crystal	space group	case	method	result
ScZrSnN	P-3m1	in the unit cell of ScTiSnN	PBEsol	density of states within about 0.2 eV of the Fermi level 0.300 states/eV per atom
V6CN2	P312	-	PBEsol	density of states within about 0.2 eV of the Fermi level 0.505 states/eV per atom; shear modulus (Hill average) 154.7 GPa; Young's modulus (Hill average) 392.6 GPa; elastic constant C11 490.2 GPa; elastic constant C12 177.6 GPa; elastic constant C13 181.5 GPa
Au3PS4	I-42m	-	LDA	density of states within about 0.2 eV of the Fermi level 0.080 states/eV per atom
MgHf2In	Fm-3m	-	LDA	density of states within about 0.2 eV of the Fermi level 0.880 states/eV per atom; mean Fermi velocity 3.179 10⁵ m/s; elastic constant C11 90.63 GPa; elastic constant C12 111.5 GPa; elastic constant C44 76.67 GPa